DFT results

HSE gives GeHfPt (Pnma, #62) (fixed WPtGe cell) a calculated band gap of 0.00 eV.
HSE gives GePt2Si (P4/nmm, #129) (fixed Ni2GeSi cell) a calculated band gap of 0.00 eV.
HISS+SOC predicts that Al3La2Zn5 (P-4m2, #115) (at 1.5 gigapascals) has a calculated band gap of 0.00 eV.
RS-DDH gives C14H12N2O4 (P-1, #2) a calculated band gap of 5.38 eV.